{"formula": "BaNiO2", "sg": "Cmcm, No. 63", "case": "+2.4% equibiaxial strain in (100)", "xc": "DFT-PBEsol", "calculated band gap [eV]": 0.45}
{"formula": "zinc-blende Si0.5Sn0.5", "case": "-0.75% equibiaxial strain in (111)", "xc": "hybrid DFT (HSE06)", "calculated band gap [eV]": 1.11}
{"formula": "Cu2GaScO4", "sg": "P-3m1, No. 164", "xc": "DFT (LDA)", "calculated band gap [eV]": 1.07}
{"formula": "Hf2Ti2MoIr3", "sg": "I-4m2, No. 119", "xc": "hybrid DFT (HSE06)", "calculated band gap [eV]": 0.00}
{"formula": "SnMg2S3", "sg": "P3m1", "xc": "hybrid DFT (HSE06)", "calculated band gap [eV]": 1.63}
{"formula": "As2Te5", "sg": "C2/m, No. 12", "xc": "TM", "calculated band gap [eV]": 0.00}
{"formula": "CoIr3", "sg": "I4/mmm, No. 139", "xc": "HISS", "calculated band gap [eV]": 0.00}
{"formula": "PbTiSe3", "sg": "Amm2, No. 38", "xc": "DFT (r2SCAN)", "calculated band gap [eV]": 0.53}